First-principles data

Q: What does r²SCAN give for MgZrO$_3$ (magnesium zirconium trioxide) in R$\bar{3}$, no. 148?
A: The electronic dielectric constant is 3.86, the ionic part of the relative permittivity is 11.4, the index of refraction is 1.96, the n$_{max}$ − n$_{min}$ is 0.157, the below-gap reflectance is 0.106 and the electronic part of the polarisability (α$_{el}$) is 6.76 Å³ per formula unit.

Q: What does r²SCAN give for ScGa$_7$N$_8$ in Cm, no. 8 (remark: signs depend on the cell's orientation)?
A: The electrooptic constant r$_{42}$ is -0.69 pm/V, the electrooptic constant r$_{23}$ is -0.69 pm/V, the electrooptic constant r$_{33}$ is 0.67 pm/V, the electrooptic constant r$_{53}$ is 0.40 pm/V, the electrooptic constant r$_{62}$ is 0.36 pm/V and the electrooptic constant r$_{31}$ is 0.28 pm/V.

Task: estimate the HSE06 + SOC result for mobile holes (h⁺) in LiBaP in P6$_3$/mmc, no. 194.
Answer: Seebeck coefficient α for a doping density of 1e+18/cm³ at 900 K 654 μV/K, Seebeck coefficient α for a doping density of 1e+19/cm³ at 900 K 457 μV/K, Seebeck coefficient α for a doping density of 1e+20/cm³ at 900 K 269 μV/K and Seebeck coefficient α for a doping density of 1e+21/cm³ at 900 K 126 μV/K

Task: estimate the r²SCAN + SOC result for negative charge carriers (e⁻) in CuHg$_2$BS$_4$ in I$\bar{4}$, no. 82 (remark: The undoped crystal's own electrons and holes change the coefficient by 10 μV/K or more up to 10¹⁸ per cm³ at 600 K and up to 10¹⁹ at 900 K, and the second set's often at heavier doping and lower temperature too. Those values hang on the gap, and on giving electrons and holes the same relaxation time. r2SCAN usually makes a gap too narrow. HSE06 gives these bands a gap of 1.27 eV).
Answer: maximum S²σ/τ at room temperature 6.6 ×10¹⁰ W/(m K² s), maximum S²σ/τ at 600 K 18 ×10¹⁰ W/(m K² s) and maximum S²σ/τ at 900 K 31 ×10¹⁰ W/(m K² s)